DFT results

With r²SCAN, we obtain for half-Heusler YPdBi in F-43m an ω_max(Γ) without LO-TO splitting of 158 cm-1.
With r²SCAN, we obtain for LaAg2In2 in I4/mmm an ω_max(Γ) without LO-TO splitting of 179 cm-1, a min. optical phonon freq. of 57 cm-1 and a vibrational frequency of lanthanum moving in phase with its own copies of 70 cm-1.
With r²SCAN, we obtain for Mg2OsH6 in Fm-3m an ω_max(Γ) without LO-TO splitting of 2151 cm-1 and a min. optical phonon freq. of -117 cm-1.
Calculations on Cu2BaSb4 in #139 with r²SCAN yield an ω_max(Γ) without LO-TO splitting of 194 cm-1 and a min. optical phonon freq. of -38 cm-1.
With vdW-DF-cx, we obtain for NbTaS2Cl2 in #156 an ω_max(Γ) without LO-TO splitting of 441 cm-1.
With r²SCAN, we obtain for PdCs2H4 in #139 an ω_max(Γ) without LO-TO splitting of 1862 cm-1, a strongest Raman mode frequency of 788 cm-1, a Raman efficiency of the most intense line above 50 cm⁻¹ of 243.6 10⁻⁹ per cm and steradian, a Raman efficiency summed over all non-longitudinal modes above 50 cm⁻¹ of 588.2 10⁻⁹ per cm and steradian and an area fraction of the most intense Raman band among all bands above 50 cm⁻¹ (excluding longitudinal modes) of 41 %.
With r2SCAN+rVV10, we obtain for PaO2Br in #63 an ω_max(Γ) without LO-TO splitting of 591 cm-1, a position of the strongest Raman peak between 120 and 400 cm⁻¹ of 172 cm-1, a Raman efficiency of the most intense line between 120 and 400 cm⁻¹ of 236.9 10⁻⁹ per cm and steradian, a differential Raman cross-section per unit volume summed over all non-LO lines between 120 and 400 cm⁻¹ of 370.9 10⁻⁹ per cm and steradian and a Raman area ratio A_peak/A_total (strongest peak within 120–400 cm⁻¹ over full spectrum) of 20 %.
With r2SCAN+rVV10, we obtain for Rb2ThBr6 in P21/c an ω_max(Γ) without LO-TO splitting of 194 cm-1, a position of the strongest Raman peak between 120 and 400 cm⁻¹ of 186 cm-1, a Raman efficiency of the most intense line between 120 and 400 cm⁻¹ of 146.1 10⁻⁹ per cm and steradian, a differential Raman cross-section per unit volume summed over all non-LO lines between 120 and 400 cm⁻¹ of 150.0 10⁻⁹ per cm and steradian and a Raman area ratio A_peak/A_total (strongest peak within 120–400 cm⁻¹ over full spectrum) of 29 %.